{"compound": "ordered Zn0.5Hg0.5In4Sb4Se", "space_group": "Cm", "method": "PBEsol", "mean distance from Hg to its 4 nearest neighbours [Å]": 2.827, "mean distance from Zn to its 4 nearest neighbours [Å]": 2.622}